AuAsZr₂O₆ (P4/mmm) was studied in PBEsol, where its theoretical density equals 6.961 g/cm3, its mean nearest-neighbour distance equals 2.175 Å, its cell parameter a equals 3.973 Å, its lattice constant c equals 8.319 Å and its As-site bond length averaged over the 12 nearest neighbours equals 2.632 Å. LaBi₂FeO₆ (R3) (at 15 GPa) was studied in PBE0, where its computed electronic band gap equals 3.93 eV.